Calculated properties

1. Na3Ag3CdCl8 in R-3m: r²SCAN density of states effective mass for electrons 0.39 m_e, N<sub>c</sub> at room temperature 6.2e+18 cm^-3, spacing of the two lowest CBs 1.15 eV, hole effective mass m<sub>h</sub>* 4.2 m_e, density-of-states mass m<sub>d</sub>* for holes 9.7 m_e, valence-band effective DOS at room temperature 7.6e+20 cm^-3
2. UH12C8O6 in P-1, no. 2: r2SCAN+rVV10 elastic stiffness constant C<sub>24</sub> -59.0 GPa, elastic stiffness constant C<sub>25</sub> 1.0 GPa, elastic stiffness constant C<sub>26</sub> 1.9 GPa, elastic stiffness constant C<sub>34</sub> -65.5 GPa, elastic stiffness constant C<sub>35</sub> -1.4 GPa, elastic stiffness constant C<sub>36</sub> -0.7 GPa
3. Co<sub>4</sub>Y<sub>5</sub> in C2/m: r²SCAN density of states at the Fermi level 0.55 per eV per atom
4. YTeO<sub>6</sub>N in Cmce: r2SCAN+rVV10 a-axis hole effective mass 2.8 m_e, m<sub>h</sub>* along c 3.4 m_e, m<sub>h</sub>* (∥ b) 6.5 m_e
5. Al<sub>5</sub>Mo in R-3c: r²SCAN electric field gradient (EFG) V<sub>zz</sub> at molybdenum nuclei 5.10 ×10²¹ V/m², asymmetry parameter η of the Mo EFG tensor 0.00, Mo quadrupolar coupling magnitude 2.71 MHz, highest Mo NQR frequency 0.814 MHz
6. WBi<sub>2</sub>O<sub>6</sub> in Aea2: r²SCAN electric field gradient (EFG) V<sub>zz</sub> at bismuth nuclei -43.7 ×10²¹ V/m², asymmetry parameter η of the Bi EFG tensor 0.44, Bi quadrupolar coupling magnitude 445 MHz, highest Bi NQR frequency 73.1 MHz, electric field gradient (EFG) V<sub>zz</sub> at tungsten nuclei -38.0 ×10²¹ V/m², asymmetry parameter η of the W EFG tensor 0.35
7. C22H36N6NiO2S4 in P-1: r2SCAN+rVV10 N 2p orbital occupancy per atom 3.1, nitrogen 2p band centre (filled states only, valence band top at zero) -5.97 eV, H 1s orbital occupancy per atom 0.6, hydrogen 1s band centre (filled states only, valence band top at zero) -6.32 eV, Ni 3d orbital occupancy per atom 8.7, nickel 3d band centre (filled states only, valence band top at zero) -1.54 eV
8. Rb$_2$KAsO$_4$ in #121: r²SCAN energy offset between the first and second valence bands 0.12 eV